Simulation summary

| crystal | symmetry | case | method | remark | formation energy per atom [eV per atom] |
|---|---|---|---|---|---|
| Na2VF6 | P-3m1 | - | BLYP | doubtful: it includes the strain energy of another functional's geometry | -2.9 |
| rhombohedral Nb₃MoS₈ | R3m | - | PBE+D3(BJ) | - | -1.1 |
| Cr3TiSi4 | R3 | - | GGA-PBEsol | - | -0.4 |
| Pb3SeO6 | Cmcm | - | rev-vdW-DF2 | - | -1.1 |
| TiMoTe4 | - | sheet | PET-OMAD-S (machine-learned potential) | - | -0.4 |
| tetragonal Sc₃Ti₂N₃O₄ | I4̄m2 | - | LAK | doubtful: it includes the strain energy of another functional's geometry | -2.4 |
| orthorhombic CoRhIr₂Cu₂ | Pmm2 | - | PET-OMat-S (machine-learned potential) | - | 0.1 |
| monoclinic MnZnTe₃O₈ | C2 | - | PBE+U | - | -1.7 |